DFT results

Hf3V (space group Fm-3m) / PBEsol+SOC (remark: doubtful: it includes the strain energy of another functional's geometry) / enthalpy of mixing ΔH_mix with respect to pure Im-3m vanadium and Im-3m hafnium 91.50 meV atom⁻¹
HfV3 (space group Fm-3m) / r²SCAN (remark: doubtful: the cell and its end members may not have kept one structure) / enthalpy of mixing ΔH_mix with respect to pure Im-3m vanadium and Im-3m hafnium 135.8 meV atom⁻¹